Computed values

| Formula | Space group | Case | Theory | Remark | ¹⁷O isotropic hyperfine coupling constant [MHz] | Electron–nuclear dipolar coupling constant T for ¹⁷O (A∥ = A_iso + 2T) [MHz] | ¹⁷O quadrupolar coupling constant CQ [MHz] | Voronoi spin population of the atom [electrons] |
|---|---|---|---|---|---|---|---|---|
| MgO | No. 225 | Mg vacancy paired with a F substitutional on O, charge +2, spin 3/2, about C2v symmetry, nucleus: O with 5 Mg at 2.13 to 2.25 Å, 2.96 Å from the atom with the most spin | PBEsol on HSE06 geometries | HSE06, which gave the structure, may spread the hole too far | -7.95 | -19.9 | -6.83 | 0.509 |
| α-Al2O3 | - | Zr substitutional on Al paired with a Hf substitutional on Al, charge -1, spin 1/2, about C1 symmetry, nucleus: O with 3 Al at 1.83 to 2.12 Å and 1 Hf at 2.12 Å, 3.29 Å from the atom with the most spin | PBEsol on HSE06 geometries | - | -3.58 | -3.99 | 2.55 | 0.048 |